cubic AgCu3Cl4 (P-43m, No. 215)
functional: DFT (PBEsol)
formation energy: -0.4 eV per atom

tetragonal Pt2SrAs2 (P4/nmm, No. 129)
functional: DFT-LDA
remark: doubtful: it includes the strain energy of another functional's geometry
formation energy: -0.8 eV per atom

willemite-II Si3N4 (I-43d, No. 220)
functional: DFT (PBE)
remark: doubtful
formation energy: -1.0 eV per atom
lab value: Si3N4 (β, P63): formation enthalpy = -852 kJ/mol

trigonal TaSiC2 (P3m1, No. 156)
functional: DFT (PBE)
formation energy: 0.0 eV per atom

SnTiSe4, 2D form
functional: WC
formation energy: -0.7 eV per atom

trigonal Nb2Mn2Cd2O9 (P-3c1, No. 165)
functional: PBE+U
formation energy: -2.3 eV per atom

PbSiAs2 (R3m)
functional: rev-vdW-DF2
formation energy: 0.1 eV per atom

WNbTe4, 2D form
functional: MACE-MPA-0 (machine-learned potential)
formation energy: -0.3 eV per atom

BaCd2S3 (Cmmm)
functional: DFT (PBE)
remark: doubtful: it includes the strain energy of another functional's geometry
formation energy: -0.9 eV per atom

monoclinic Ni2IrTiSi4 (Pm, No. 6)
functional: DFT-LDA
remark: doubtful: it includes the strain energy of another functional's geometry
formation energy: -0.5 eV per atom

rhombohedral AlInCu3O6 (R3m, No. 160)
functional: RPBE
remark: doubtful: it includes the strain energy of another functional's geometry
formation energy: -1.1 eV per atom

BaSrNb2O6 (Fm-3m)
functional: DFT-LDA
formation energy: -3.2 eV per atom

monoclinic CuPtMnCo2Al5 (Pm, No. 6)
functional: DFT (PBEsol)
formation energy: -0.5 eV per atom

monoclinic Ni3RuSi8 (C2/m, No. 12)
functional: DFT (PBE)
formation energy: -0.4 eV per atom

cubic ZrSr2GeO6 (Fm-3m, No. 225)
functional: DFT (PBE)
remark: doubtful: it includes the strain energy of another functional's geometry
formation energy: -2.8 eV per atom

tetragonal AlInZn (P4mm, No. 99)
functional: DFT-LDA
formation energy: 0.1 eV per atom

RuFe4 (Fmmm)
functional: vdW-DF-cx
remark: doubtful: it includes the strain energy of another functional's geometry
formation energy: 0.1 eV per atom

Tl2OsCl3Br3 (Fmm2)
functional: MACE-MPA-0 (machine-learned potential)
formation energy: -0.8 eV per atom

Ti2TaMoSi4 (Pmm2)
functional: DFT (PBEsol)
remark: doubtful: it includes the strain energy of another functional's geometry
formation energy: -0.5 eV per atom

orthorhombic Ni2Ir4Ge3 (Amm2, No. 38)
functional: DFT-LDA
formation energy: -0.1 eV per atom

orthorhombic Mg2SiO4 (Pbam, No. 55)
functional: TPSS
remark: doubtful: it includes the strain energy of another functional's geometry
formation energy: -2.8 eV per atom
lab value: Mg2SiO4 (Pnma): formation enthalpy = -2176.9 kJ/mol (single crystal, 298.15 K, HF solution calorimetry)

Li9Ge4 (P63/mmc)
functional: DFT (PBE)
formation energy: -0.3 eV per atom

MnFePtNi9 (Amm2)
functional: DFT (PBEsol)
formation energy: -0.1 eV per atom

TlGa3AlP5 (R3m)
functional: WC
remark: doubtful: it includes the strain energy of another functional's geometry
formation energy: -0.3 eV per atom

tetragonal TiZrSr2O6 (P4mm, No. 99)
functional: r2SCAN meta-GGA
formation energy: -3.5 eV per atom

tetragonal MgHgSeTe (P4/mmm, No. 123)
functional: DFT (PBEsol)
formation energy: -0.5 eV per atom

rhombohedral Sn3TiS7Te (R3m, No. 160)
functional: DFT (PBE)
formation energy: -0.5 eV per atom

B2NSb (P-6m2)
functional: rev-vdW-DF2
formation energy: 1.6 eV per atom

orthorhombic GeTiO4 (Cmmm, No. 65)
functional: DFT (PBE)
formation energy: -2.3 eV per atom

TiMoIrAg (Pmm2)
functional: DFT (PBE)
remark: doubtful: it includes the strain energy of another functional's geometry
formation energy: 0.0 eV per atom

orthorhombic SnMnO2Br2 (Pmm2, No. 25)
functional: rev-vdW-DF2
formation energy: -1.3 eV per atom

PdNi (Pmmn), spins ferromagnetic
functional: r2SCAN meta-GGA
remark: doubtful: it includes the strain energy of another functional's geometry
formation energy: 0.0 eV per atom